crystal	space group	system	functional	remark	calculated band gap [eV]	experimental value
TaAg2LiSe4	I-4	-3% uniaxial strain along [100]	r²SCAN	-	1.4	-
WGeO4	Pnna	+1% biaxial strain in the (001) plane	HSE	-	2.0	-
Zn2Ba4PNAs2	Pm	-1.5% biaxial strain in the (001) plane	HSE	-	1.1	-
Ga5Al3Bi8	Amm2	-	HSE	-	0.0	-
Sc4SiGeO10	I-4m2	+3% shear strain between [110] and [001]	HSE	-	4.6	-
Al2Ca2Te5	P-3m1	-	PBEsol+D3	-	0.3	-
chalcopyrite TlCuTe2	-	-	r2SCANh	doubtful: the k-mesh, or the interpolation on it, may be too coarse	0.2	TlCuTe2 (phase not stated): band gap = 0.9 eV
HgCN2	P2_1/c	-1.5% biaxial strain in the (001) plane, other dimensions held	DD-r2SCANH	-	3.6	-
MoWO5	Amm2	at 2 GPa	PBEsol+DMFT	-	0.0	-
Sn4Si3	R3m	+2% biaxial strain in the (0001) plane, other dimensions held	LDA	-	0.0	-
Bi4Zn2CaBa	Imma	-	HSE	-	0.0	-
Zn4SeSTe2	Ama2	-	PBEsol+D3	-	1.0	-
Ba5Sr3Ca2Zn2	I4mm	I4mm order with 53% unlike pairs	HSE	-	0.0	-
Sn2As2Te5	P-3m1	-1.5% biaxial strain in the (0001) plane	HSE	doubtful	0.3	-
Ca2TeF2	P-3m1	-1% biaxial strain in the (11-20) plane	AM05	-	1.7	-
BaTl2Se2O8	R-3m	-	HSE	-	5.5	-